{"compound": "HfZr2Ni3PdAs4", "space_group": "Pm, #6", "method": "r2SCAN", "resistivity times mean free path along worst axis [×10⁻¹⁶ Ω m²]": 180}
{"compound": "Ag5SbS6", "space_group": "C2/m, #12", "method": "r2SCAN", "resistivity times mean free path along worst axis [×10⁻¹⁶ Ω m²]": 38.0}
{"compound": "Cu-Ag-Al compound CuAgAl2", "space_group": "P4/mmm, #123", "method": "r2SCAN", "resistivity times mean free path along worst axis [×10⁻¹⁶ Ω m²]": 8.99}
{"compound": "Y5ZnS4", "space_group": "I4/m", "method": "r2SCAN", "resistivity times mean free path along worst axis [×10⁻¹⁶ Ω m²]": 33.7}
{"compound": "Sc-Mg-Hf compound Sc2Mg3Hf2", "space_group": "Cmmm, #65", "method": "r2SCAN", "resistivity times mean free path along worst axis [×10⁻¹⁶ Ω m²]": 32.6}
{"compound": "Sc-Zr-In compound ScZr5In2", "space_group": "Pbam, #55", "method": "r2SCAN", "resistivity times mean free path along worst axis [×10⁻¹⁶ Ω m²]": 22.4}
{"compound": "Ba-Ca-Mg compound BaCaMg10", "space_group": "Pmmm, #47", "method": "r2SCAN", "resistivity times mean free path along worst axis [×10⁻¹⁶ Ω m²]": 19.9}
{"compound": "Sc-Ir-Ga compound Sc8IrGa2", "space_group": "C2/m, #12", "method": "r2SCAN", "resistivity times mean free path along worst axis [×10⁻¹⁶ Ω m²]": 97.4}